First-principles data

Formula	Space group	System	Method	Remark	Result
Sr2ScZrO6	P21/c	(010) surface, 5.8 Å film	HISS	-	density of states within about 0.2 eV of the Fermi energy 0.562 states/eV per atom
Fe2CoNi4	I4/mmm, #139	(1 1 0) slab, 7.0 Å thin film	r2SCAN meta-GGA	-	surface energy γ 2.47 J m-2
La3Pt4	R-3, #148	Pd-for-Pt substitution (Pd_Pt) (site 2 of 3), site fraction 1/16	r2SCAN meta-GGA	-	substitution energy E_sub 0.55 eV
Ni3Sn2Sb	Cmcm, #63	(1 0 0) slab, 17.7 Å thin film	r2SCAN meta-GGA	-	calculated band gap 0.00 eV
Pt5P2	C2/c, #15	-	r2SCAN+SOC	-	density of states within about 0.4 eV of the Fermi energy 0.400 states/eV per atom
La3RhIn3Si2	P31m, #157	neutral In on the La site (In_La), 27-atom supercell	r2SCAN+SOC	doubtful: the average over energy may be far from the value at the Fermi level itself, and can even change the other way	density of states within about 0.4 eV of the Fermi energy 0.396 states/eV per atom
In3GaAl2N6	C2, #5	(1 0 0) slab, 5.0 Å thin film	DFT (PBEsol)	-	ionization energy 5.12 eV
Ti2CAs	R-3m	(11-20) surface, 9.5 Å film	DFT-LDA	-	workfunction 4.36 eV
ScHf3Zn8	P3m1, #156	neutral Hf-site vacancy (V_Hf) (next to 4 Hf and 12 Zn), 36-site supercell, all Δμ = 0 relative to the elemental phases	SevenNet-l3i5 (machine-learned potential)	-	E_f 1.78 eV
Sn5Ge7	Cm, #8	-	r2SCAN meta-GGA	-	cell parameter a 22.18 Å; lattice parameter b 4.268 Å; lattice parameter c 7.035 Å; conventional-cell β 90.07 degrees
orthorhombic TlO4Cl	Pnma	(100) surface, 9.3 Å film	DFT-LDA	doubtful: it includes the strain energy of another functional's geometry	surface energy γ 0.20 J m-2
ScZr3In3	-	film, in (0001) orientation,, around 12 Å in thickness, indices relative to the ordered structure's axes, outermost In exchanged for Cd	DFT (PBEsol)	-	density of states within about 0.2 eV of the Fermi energy 1.081 states/eV per atom